DFT results

Crystal & Symmetry & Case & Method & Remark & Result \\
\hline
Mg$_{3}$Ta$_{6}$O$_{11}$ (01-11) surface & P-3m1 & top layer half a layer of Mg, then Ta, from the bulk band edges & r2SCAN meta-GGA & - & electron affinity 1.92 eV \\
double perovskite Ca$_{2}$FeWO$_{6}$ & - & neutral Fe vacancy (V$_{Fe}$), μ_Fe at the Fe-rich limit & r2SCAN+U & - & defect formation energy 1.61 eV \\
BaBiBS$_{4}$ & C2/m & La atom occupying a Ba lattice site (La$_{Ba}$), growth conditions most conducive to defect formation & r2SCAN with HSE06 band edges & further charges may be stable & formation energy with Fermi level in mid gap -0.05 eV \\
NiPt8 & I4/mmm & (100) surface, ending in half a plane of NiPt2 over 3 Pt & r2SCAN meta-GGA & - & moment within spheres of topmost atoms (Ni) 1.24 μB \\
CsTa(PO4)2 & C2/m & (11-2) surface, terminated by 2 O, with O beneath, from the bulk band edges & HSE06 hybrid DFT & - & ionization energy 9.08 eV \\
HgBeTe2 & I-42d & tellurium-on-mercury antisite (Te(Hg)) & r2SCAN+rVV10 with HSE06 band edges & - & zero phonon line (hole capture at charge -1) 1.33 eV; relaxation energy (hole capture at charge -1) 0.58 eV; mean phonon energy (hole capture at charge -1) 12 meV; lower bound on the Huang Rhys factor (hole capture at charge -1) 46.5; classical barrier to nonradiative capture (hole capture at charge -1) 0.25 eV; emission peak if radiative (hole capture at charge -1) 0.76 eV \\
BaCrF$_{4}$ (101) surface & I4/mcm & top layer F, then Cr, from the bulk band edges & HSE06 hybrid DFT & - & ionization energy 6.03 eV \\
Zr$_{3}$Cu$_{4}$Ge$_{2}$ (11-20) surface & P-62m & top layer Cu, then 2 Zr & r2SCAN meta-GGA & - & work function 3.42 eV \\